DFT results

Compound, Case, Functional, Remark, "Integrated absorption intensity A gained per cell, as for one IR line of equal height [km/mol]"
α-cristobalite SiO₂(101) slab bearing 4.9 single silanols (≡Si-OH) per square nanometer of surface, "gain peak (mostly the O-H stretch of hydrogen-bonded OH bonded to Si; the higher in wavenumber of 2 such) in the infrared difference spectrum (after less before, reacting groups only, field normal to the surface, 20 cm-1 line width) of the step O-HfCl3* + HCOOH → O-HfCl2(O2CH)* + HCl (earlier: HfCl4 binds at O-H and loses Cl as HCl), 1.6 nm² cell", r2SCAN+rVV10, not checked against measurements; the product may have lower forms, 150